Computed values

[r²SCAN+rVV10] ZnIn2SiP4 (I-42m): bulk modulus = 81 GPa
[r2SCAN] KTlIn2Ta3WO12 (P-1): shear modulus = 94 GPa, Young's modulus = 231 GPa
[r²SCAN+U] IrVO4(010) (Cmcm), on: cation: adsorption energy of H2O on a metal or metalloid ion = -0.46 eV, adsorption energy of NH3 on a metal or metalloid ion = -0.73 eV, adsorption energy of H2O on a metal or metalloid ion less that of NH3 = 0.27 eV
[r2SCAN] KRu2P2 (I4/mmm): net moment = 0.0 μB/atom